{"formula": "low-density a-InGaZnO4 model with ρ = 5.24 g·cm⁻³", "case": "H atom (of a hydroxyl; nearest O at 0.997 and 1.67 Å; its O has In at 2.27 Å (which has 5 O), In at 2.31 Å (6 O), In at 2.31 Å (5 O)) at interstitial H (charge -1; as a hydroxyl; nearest metals In at 2.6 Å, In at 2.6 Å, Ga at 2.7 Å, Ga at 2.8 Å and In at 2.8 Å)", "xc": "HSE06 on r2SCAN geometries", "remark": "such values missed their lab check, which had only other elements; a learned potential made the glass; metals trap two of the electrons, and in HSE06 such forms are almost never as stable as charge +1", "NQCC C_Q for ²H [MHz]": 0.201, "quadrupolar asymmetry parameter ηQ": 0.03}